Computed values

We ran SCAN+rVV10 on tetragonal Mg2ScZn in P4mm, tetragonal (remark: doubtful) and found that its average Fermi velocity is 4.154 10⁵ m/s.